Computed values

YCuZnAs2 in P3m1, (10-13) surface, ending in ZnAs over Y and, on the other side, ending in CuAs over Y by r2SCAN => averaged surface energy E_surf 0.69 J/m^2, directionally averaged mean tensile surface stress f 0.1 N/m
Sn2Dy2O7(311) in #227, a half layer of O termination above 2 Dy (out of Dy3Sn), 2 O, O, a half layer of O and O and, on the other side, a half layer of O termination above DySn (out of Dy3Sn), a half layer of O and O by r2SCAN => averaged surface energy E_surf 2.00 J/m^2, directionally averaged mean tensile surface stress f 0.4 N/m
Al4La(101) in #139, La termination above Al and, on the other side, Al termination above Al and Al by r2SCAN => averaged surface energy E_surf 1.06 J/m^2, directionally averaged mean tensile surface stress f 0.8 N/m
V6Ni16Si7 in Fm-3m, (111) surface, ending in 3 V over 3 Ni and, on the other side, ending in 3 Ni over Ni2Si4 by r2SCAN => averaged surface energy E_surf 2.27 J/m^2, directionally averaged mean tensile surface stress f 1.2 N/m
Al2Cr3VC2(0001) in #156, Al termination above Cr, C, Cr, Al and Cr and, on the other side, V termination above C by r2SCAN => averaged surface energy E_surf 2.50 J/m^2, directionally averaged mean tensile surface stress f 0.8 N/m
Yb2MgSi2 in P4/mbm, (100) surface, ending in Mg over Si and, on the other side, ending in Si over Yb by r2SCAN => averaged surface energy E_surf 1.40 J/m^2, directionally averaged mean tensile surface stress f 0.6 N/m
VFe2Si(111) in #225, V termination above Fe and, on the other side, Fe termination above Si by r2SCAN => averaged surface energy E_surf 2.70 J/m^2, directionally averaged mean tensile surface stress f 1.5 N/m
SnFeZnO4(011) in #74, Sn termination above Zn and, on the other side, Zn termination above 3 O by r2SCAN => averaged surface energy E_surf 0.54 J/m^2, directionally averaged mean tensile surface stress f -0.5 N/m
Zn3Zr3N(111) in #227, Zn3N termination above Zn and, on the other side, Zn termination above 3 Zr by r2SCAN => averaged surface energy E_surf 1.88 J/m^2, directionally averaged mean tensile surface stress f 0.2 N/m
Ho3Mn3Ga2Si in P-62m, (11-20) surface, ending in 2 Mn over Ga2Si and, on the other side, ending in Mn over 2 Ho by r2SCAN => averaged surface energy E_surf 1.47 J/m^2, directionally averaged mean tensile surface stress f 0.8 N/m
SnCoMn2(112) in #44, SnCoMn2 termination above SnCoMn2 by r2SCAN => averaged surface energy E_surf 1.03 J/m^2, directionally averaged mean tensile surface stress f 2.2 N/m
PrCuCd in P-62m, (11-21) surface, ending in half a plane of CuCd over 2 Cu and, on the other side, ending in half a plane of CuCd over Pr by r2SCAN => averaged surface energy E_surf 1.04 J/m^2, directionally averaged mean tensile surface stress f 0.6 N/m
Sr5(PO4)3F in P63/m, (10-10) surface, ending in SrO2 over Sr2O and, on the other side, ending in Sr over O by r2SCAN => averaged surface energy E_surf 1.05 J/m^2, occupied surface-state energy relative to the VBM 1.01 eV, E_CBM − ESS (lowest unoccupied surface state) 0.89 eV, directionally averaged mean tensile surface stress f -0.2 N/m
Zr4C2TeSe(10-11) in #187, Zr termination above C and, on the other side, Se termination above Zr and C by r2SCAN => averaged surface energy E_surf 1.63 J/m^2, directionally averaged mean tensile surface stress f 1.5 N/m
Sn2Pd(001) in #142, a half layer of Pd termination above 2 Sn by r2SCAN => averaged surface energy E_surf 0.80 J/m^2, directionally averaged mean tensile surface stress f 0.8 N/m
γ-CuTi-type AgZr(101), a half layer of Zr termination above Zr and, on the other side, a half layer of Zr termination above Ag by r2SCAN => averaged surface energy E_surf 1.78 J/m^2, directionally averaged mean tensile surface stress f 1.8 N/m